Computed values

crystal  system  functional  remark  result
near-interfacial V_O defect with one N atom added, a-SiO<sub>2</sub> on a-InGaZnO<sub>4</sub>  1.6 Å into the amorphous SiO2 from interface 1  HISS  one site in one model; not checked against measurements  binding energy (positive if bound) relative to a free N atom (charge 0 before and after) 5.62 eV; binding energy (positive if bound) relative to a free N atom (Fermi level at the VBM of amorphous InGaZnO4) -0.61 eV; binding energy (positive if bound) relative to a free N atom (Fermi level at mid-gap of amorphous InGaZnO4) 1.60 eV; binding energy (positive if bound) relative to a free N atom (Fermi level at the CBM of amorphous InGaZnO4) 6.23 eV
an O vacancy with added N near the interface of amorphous Al2O3 on amorphous InGaZnO4  0.6 Å into the amorphous Al2O3 from interface 1  r²SCAN  one site in one model; a lower structure may be missing; not checked against measurements  binding energy (positive if bound) relative to a free N atom (Fermi level at the CBM of amorphous InGaZnO4) 3.08 eV
near-interfacial V_O defect with one N atom added, a-HfO<sub>2</sub> on a-InGaZn<sub>4</sub>O<sub>7</sub>  6.7 Å into the amorphous InGaZn4O7 from interface 1  HSE06  one site in one model; a lower structure may be missing; includes a wider rearrangement of the stack; not checked against measurements  binding energy (positive if bound) relative to a free N atom (charge +2 before and after) 1.44 eV; binding energy (positive if bound) relative to a free N atom (Fermi level at the VBM of amorphous InGaZn4O7) 2.68 eV; binding energy (positive if bound) relative to a free N atom (Fermi level at mid-gap of amorphous InGaZn4O7) 1.45 eV
near-interfacial V_O defect with one N atom added, a-Al<sub>2</sub>O<sub>3</sub> on a-InGa<sub>3</sub>Zn<sub>2</sub>O<sub>8</sub>  0.4 Å into the amorphous Al2O3 from interface 2  HISS  one site in one model; a nearby site is lower; a lower state of another sort isn't counted; not checked against measurements  binding energy (positive if bound) relative to a free N atom (charge 0 before and after) 5.05 eV